Simulation summary

Task: estimate the HSE06 result for LaAu (P6$_3$/mmc).
Answer: heat of formation -0.70 eV per atom

Task: estimate the r2SCAN result for IrCo$_5$Ag$_2$ (Amm2) (uniaxial strain ∥ [001]: -0.5%).
Answer: average DOS within approximately ±0.2 eV of the Fermi level 0.695 states/eV per atom, near-E$_F$ spin polarization -63.74 %, highest spin magnetic moment among all atomic sites 2.101 Bohr magnetons, ΔE vs. the undeformed cell 0.151 meV/atom and σ$_{uniaxial}$ (tensile > 0) -0.679 GPa

Q: What does r2SCAN give for VNi$_7$Ge$_2$ (I4/mmm) (at a pressure of 6 GPa)?
A: The ΔV/V is -2.994 %.

Q: What does r2SCAN give for La$_2$PdPtGa$_4$Al$_8$ (I4/mmm)?
A: The average DOS within approximately ±0.4 eV of the Fermi level is 0.206 states/eV per atom, the arithmetic mean of the Voigt and Reuss shear moduli is 55.09 GPa, the E$_{VRH}$ is 139.3 GPa, the C$_{11}$ is 153.2 GPa, the C$_{12}$ is 72.30 GPa and the C$_{13}$ is 67.54 GPa.

Q: What does rVV10 give for COSe (R3m) (at a pressure of 4 GPa)?
A: The effective mass of electrons is 1.08 m_e.

Task: estimate the PET-OMat-S (machine-learned potential) result for VWGe (P4/nmm).
Answer: volume 15.6 Å3/atom

Task: estimate the r2SCAN result for Co3RuPtNi3 (Fmmm).
Answer: calculated E$_g$ 0.00 eV

Task: estimate the HSE12 result for TiNi$_4$Al$_5$ (P4/mmm) ((001) plane strained biaxially by -1%).
Answer: calculated E$_g$ 0.00 eV

Task: estimate the HSE06+D3 result for C$_3$H$_3$BrN$_2$O$_3$ (P2$_1$/m) (at a pressure of 2 GPa).
Answer: volume 10.7 Å3/atom

Q: What does HSE06 give for MgCs2SiTeSe3 (Cm)?
A: The calculated E$_g$ is 3.13 eV.

Task: estimate the r2SCAN result for Ca$_2$Au$_2$Cu$_3$ (C2/m) (uniaxial strain ∥ [001]: +1.2%).
Answer: lattice constant a 10.04 angstrom, cell parameter along the b axis 4.375 angstrom, unit-cell edge length c 6.493 angstrom, volumetric mass density 8.330 g/cm3, mean nearest-neighbour distance 2.679 angstrom and shortest Cu–neighbor distance in the first coordination shell 2.512 angstrom

Task: estimate the r2SCAN result for Ba4Sb2S (I4/mmm).
Answer: effective mass of electrons 0.32 m_e

Q: What does PBEsol give for MgIn2SnO6 (P-6m2)?
A: The average DOS within approximately ±0.2 eV of the Fermi level is 0.273 states/eV per atom.

Q: What does HSE06 give for HfTi$_2$SSe$_5$ (P3m1) (remark: doubtful: it includes the strain energy of another functional's geometry)?
A: The heat of formation is -1.37 eV per atom.

Task: estimate the r2SCAN result for In$_3$AlN$_3$Sb (Pm).
Answer: heat of formation -0.18 eV per atom

Task: estimate the PBEsol+DMFT result for Ba2CuNi3P8 (P-4m2).
Answer: max. long-lived d moment (PM state) 0.050 Bohr magnetons, max. instantaneous d moment 0.978 Bohr magnetons and quasiparticle mass enhancement 1.132

Task: estimate the PET-OMAD-S (machine-learned potential) result for Ta$_2$Zr$_2$S$_6$TeSe (Cm).
Answer: arithmetic mean of the Voigt and Reuss shear moduli 21.94 GPa, E$_{VRH}$ 52.24 GPa, ν$_{VRH}$ 0.191, isotropic aggregate V$_P$ 3.101 km/s, S-wave velocity of the polycrystalline material 1.917 km/s and Debye characteristic temperature from elastic data 225.1 K

Task: estimate the HSE12 result for SbOBr (antimony oxybromide) (P4/nmm) ((001) biaxial strain, ε$_∥$ = +4.5%, ε$_⊥$ = 0).
Answer: calculated E$_g$ 2.38 eV

Q: What does r2SCAN give for Sr$_2$RuMnO$_6$ (P4/mbm) (remark: doubtful: the cells may be in different spin or electronic states, so their differences needn't come from the stated change)?
A: The energy difference ΔE with respect to the I4/m ordered configuration is -60.94 meV/atom.

Task: estimate the PBEsol result for SmMgPO (R-3m).
Answer: volume 18.1 Å3/atom

Q: What does PBEsol give for Ba$_2$BiPO$_6$ (Fm-3m)?
A: The total (electronic + ionic) dielectric constant is 49.1.

Task: estimate the r2SCAN result for HfMo$_2$Si$_3$C$_6$ (P3m1).
Answer: volumetric mass density 6.035 g/cm3, mean nearest-neighbour distance 1.948 angstrom, lattice constant a 3.181 angstrom, unit-cell edge length c 16.53 angstrom and average distance from the Hf site to its 4 nearest neighbors 2.111 angstrom

Task: estimate the MACE-MPA-0 (machine-learned potential) result for V$_7$Pt (I4/mmm).
Answer: volume 13.6 Å3/atom

Q: What does MACE-MPA-0 (machine-learned potential) give for HfTa3Zr4 (Cmmm)?
A: The bulk modulus B is 93 GPa.

Q: What does PET-OMat-S (machine-learned potential) give for IrCo$_4$ (I4/m)?
A: The C$_{44}$ is 139.5 GPa, the ν$_{VRH}$ is 0.212, the isotropic aggregate V$_P$ is 4.660 km/s, the S-wave velocity of the polycrystalline material is 2.816 km/s and the Debye characteristic temperature from elastic data is 408.5 K.

Q: What does AM05 give for Zr2TiGe (Cmcm) (remark: doubtful: it includes the strain energy of another functional's geometry)?
A: The heat of formation is -0.41 eV per atom.

Task: estimate the rev-vdW-DF2 result for Sn$_4$Ta$_4$TeSe$_3$ (I4mm) ((001) plane strained biaxially by -1%).
Answer: average DOS within approximately ±0.4 eV of the Fermi level 0.445 states/eV per atom

Q: What does MACE-MPA-0+D3(BJ) (machine-learned potential) give for C$_{12}$H$_{10}$Br$_2$ZnN$_2$O$_4$ (P-1)?
A: The volume is 11.5 Å3/atom.

Q: What does PBEsol give for SrTiH$_4$ (R-3m) (at a pressure of 8 GPa)?
A: The lowest zone-center optical phonon frequency (negative if imaginary) is 128.6 cm⁻¹.

Q: What does LDA give for MgIrNiIn (F-43m)?
A: The average DOS within approximately ±0.2 eV of the Fermi level is 0.459 states/eV per atom and the avg. Fermi velocity v$_F$ is 5.259 10⁵ m/s.

Task: estimate the MACE-MPA-0 (machine-learned potential) result for Ca$_2$In$_6$Cd (P-3m1).
Answer: heat of formation -0.26 eV per atom

Q: What does r2SCAN+D3(BJ) give for Sn$_4$SSe$_6$Te (P3m1) (uniaxial strain ∥ [11-20]: +1.5%)?
A: The volume is 26.7 Å3/atom.